{"formula": "Sc2InGaN4", "sg": "Amm2", "xc": "GGA-PBEsol", "mean electronic relative permittivity": 6.823, "long-wavelength refractive index (mean over directions)": 2.612}